Within r²SCAN, RbLiZnO2 in I-4m2 is found to have a magnetic moment per atom of 0.00 μB/atom.

ZnCuCaP2 in P3m1, no. 156 was studied in r2SCAN+rVV10, where its magnetic moment per atom equals 0.00 μB/atom.

Zn3Pd2Ca in P6/mmm, no. 191 was studied in r²SCAN, where its fraction of incident solar radiation absorbed by a flat surface equals 29 %, its negative of the ratio of the real to the imaginary part of the permittivity at 532 nm equals 1.52, its reflectance (532 nm) equals 68 %, its visible light transmittance of a film 10 nm thick equals 44 % and its reflectance difference between polarizations at 532 nm equals 27 points.

Within r2SCAN, with a core hole, Li4O5S in F-43m, no. 216 (element: O) is found to have a mean O 1s BE (with core hole) of 531.13 eV and a largest O 1s core-level shift between any two sites of 5.17 eV.

Within r2SCAN+rVV10, SnAuKS4 in P-1, no. 2 is found to have a cell volume per atom of 30.5 Å³/atom.

Within r²SCAN, NbYP in Pnma, no. 62 is found to have a formation energy of -1.11 eV atom⁻¹.

Within r2SCAN+rVV10, Ac2GeI2 in R-3m is found to have a magnetic moment per atom of 0.00 μB/atom.

BaPdAs2 in Cmcm was studied in r2SCAN+rVV10, where its mass per unit volume equals 7.03 g/cm3, its signed distance to the hull of all other phases (positive above) equals -27 meV atom⁻¹, its atomization energy per atom equals 4.14 eV atom⁻¹ and its total density of states (TDOS) at E_F equals 0.30 per eV per atom.